Calculated properties

When a sheet of Mo4Se7S (+2% biaxial strain in its plane) is calculated with GGA-PBE, the theoretical band gap is 1.41 eV.
We ran GGA-PBEsol on NiPtCoMn (space group #74) and found that its volume per atom is 12.1 Å³/atom.
We ran MACE-MPA-0 (machine-learned potential) on NiCoMn (space group #156) and found that its volume per atom is 11.4 Å³/atom.
We ran PET-OMat-S (machine-learned potential) on tetragonal TiPbO$_{3}$ (+2% (001) biaxial strain) and found that its energy difference ΔE with respect to the unstrained lattice is 5.208 meV/atom and its mean in-plane normal stress in the tension-positive convention is 2.719 GPa.